First-principles data

With r2SCAN+rVV10, we obtain for a random substitutional alloy of GeSeS in I4̄2d, #122 a ΔHf of -0.34 eV/atom.
Calculations on Nb₈SrO₁₄(010) in Pbam, #55 (terminated by O over O and 2 Nb and, on the other side, terminated by 2 O over 2 Nb and 4 O) with r²SCAN yield a mean surface excess energy per unit area of 1.79 J/m2 and a mean direction-averaged surface stress (tensile positive) of 0.5 N/m.
With r2SCAN with HSE06 band edges, we obtain for Si on Ge's site in BaGeSi3O9 in P-6c2 a luminescence band width at 300 K for capture of an electron by the defect with charge +1 of 0.81 eV.
Calculations on Sn_{Ag} in SnAg₂Se₂S in Cmc2₁, #36 (in the growth limit that most favours this defect) with r2SCAN+rVV10 with HSE06 band edges (remark: further charges may be stable) yield a defect formation energy at mid-gap of 0.92 eV.
Calculations on v_{S} in NaKS in Pnma, #62 (in the growth limit that most favours this defect) with r2SCAN with HSE06 band edges (remark: further charges may be stable) yield a formation energy in the +2 charge state with the Fermi level at the valence band maximum of -3.08 eV, a formation energy in the +1 charge state with the Fermi level at the valence band maximum of -1.71 eV and a formation energy in the 0 charge state with the Fermi level at the valence band maximum of 0.97 eV.
Calculations on S_{N} in Y₂C₃N₆ in R3̄c, #167 with r2SCAN with HSE06 band edges yield a PL band width W(300 K) for hole capture by the -1 state of 0.69 eV.
Calculations on v_{O} in MgS₂O₇ in P1̄, #2 (crystallographic site 2i, (x, y, z) = (0.22, 0.52, 0.86)) with HSE06 (remark: From another starting structure this defect rearranged the whole cell, so a lower form exists, its energies are upper limits, and its levels may be wrong) yield a (1-/2-) defect level above the top of the valence band of 5.79 eV and a (1-/2-) defect level below the bottom of the conduction band of 2.07 eV.
Calculations on a random substitutional alloy of Ru₀.₂₅Fe₀.₇₅Al₆ in Cmcm, #63 with r²SCAN yield a mixing energy per atom (ΔE_mix) of 1.4 meV/atom, a mixing enthalpy interaction parameter of 0.051 eV per shared site, a D_calc of 3.65 g/cm3 and a departure of the cell volume from Vegard's law (positive if larger) of 0.1 %.